Q: What does SevenNet-l3i5 (machine-learned potential) give for WNb2Mo3Co7 in R3m?
A: The elastic tensor component C44 is 68.28 GPa, the Poisson's ratio (Voigt–Reuss–Hill average) is 0.334, the polycrystalline longitudinal sound velocity is 5.791 km s⁻¹, the speed of sound (shear waves, polycrystal) is 2.891 km s⁻¹ and the Debye temperature derived from elastic moduli is 409.9 K.